First-principles data

monoclinic C₆H₆BrN (P2₁/m), at p = 3 GPa by PET-OMAD-S+D3(BJ) (machine-learned potential) (remark: without LO-TO splitting) => top zone-centre optical mode 3123 cm^-1
hexagonal ordered Hf₀.₅Zr₀.₅ (P6̄m2), ε_biax = +3% in the (0001) plane, all other strains zero by SevenNet-l3i5 (machine-learned potential) (remark: without LO-TO splitting) => top zone-centre optical mode 83 cm^-1
monoclinic Y₅Te₇ (C2/m) by MACE-MPA-0 (machine-learned potential) (remark: without LO-TO splitting) => top zone-centre optical mode 164 cm^-1
cubic KAg₃HfTe₄ (P4̄3m) by PET-MAD-S 1.6 (machine-learned potential) (remark: without LO-TO splitting) => top zone-centre optical mode 201 cm^-1
tetragonal ScTiRuIn (P4mm) by PET-MAD-S 1.6 (machine-learned potential) (remark: without LO-TO splitting) => top zone-centre optical mode 291 cm^-1
orthorhombic RhPt₅ (Cmmm) by PET-OMat-S (machine-learned potential) (remark: without LO-TO splitting) => top zone-centre optical mode 189 cm^-1
Rb2InAsBr6 (R-3) by PET-OMat-S (machine-learned potential) (remark: without LO-TO splitting) => top zone-centre optical mode 151 cm^-1
orthorhombic Ti₂ZnGa₃ (Cmmm) by HISS (remark: without LO-TO splitting) => top zone-centre optical mode 324 cm^-1
trigonal Ni₄In₃Sn₂Sb (P3m1) by PET-OMat-S (machine-learned potential) (remark: without LO-TO splitting) => top zone-centre optical mode 216 cm^-1
trigonal KCdBiBr₆ (P312) by WC (remark: without LO-TO splitting) => top zone-centre optical mode 170 cm^-1
cubic ReRuFeAl (F4̄3m) by MACE-MPA-0 (machine-learned potential) (remark: without LO-TO splitting) => top zone-centre optical mode 301 cm^-1
tetragonal CsRbMnCl₄Br₂ (I4̄m2) by PET-OMat-S (machine-learned potential) (remark: without LO-TO splitting) => top zone-centre optical mode 324 cm^-1
trigonal CaYLi₂Sn₂ (P3̄m1) by DFT-HSE06 (remark: without LO-TO splitting) => top zone-centre optical mode 393 cm^-1
tetragonal WPt₄Ag₃ (I4/mmm) by DFT-PBEsol (remark: without LO-TO splitting) => top zone-centre optical mode 204 cm^-1
trigonal SrSn₂Te₃ (P3̄m1) by DFT-PBEsol (remark: without LO-TO splitting) => top zone-centre optical mode 141 cm^-1
hexagonal TlAs₂ (P6/mmm) by DFT (LDA) (remark: without LO-TO splitting) => top zone-centre optical mode 98 cm^-1